DFT results

BaSiO₃ [No. 166], nickel-for-silicon substitution (NiSi) (site 1 of 2), 16.7% Ni doping | PBEsol (remark: doubtful) | computed largest gap near E_F 2.213 eV